First-principles data

formula  space group  case  theory  result
C1 Ho4 Se3  Cmmm  -  r2SCAN  energy of formation -1.7 eV per atom
As2 Cs2 O16 Sn1 Ti1 W2  Pm  -  r2SCAN  net moment 0.0 μB per atom
O8 Pd3 Sn1  P21/c  temperature: 900, bands: hse06, doping: 19  r2SCAN's bands fitted to HSE06's (with spin-orbit coupling)  band gap of the bands used, in HSE06 with spin-orbit coupling, negative for an overlap 1.73 eV
(21-34) Ga1 O6 Sc3 surface  R-3  -  r2SCAN  ionization potential 5.7 eV